rev-vdW-DF2 run on (101) surface of α-cristobalite SiO2 with 4.9 Q³ silanols/nm², band of the antisymmetric W-F stretch of F bonded to W (the lower in wavenumber of 2 such; one mode per cell) at the reacting site after the step O-SiMe3* + WF6 → O-WF5* + SiMe3F (earlier: SiMe3(NMe2) binds at O-H and loses NMe2 as HNMe2), 1.6 nm² surface cell (remark: such values missed their lab check in r2SCAN+rVV10; the product may have lower forms) finished: harmonic wavenumber = 603 cm-1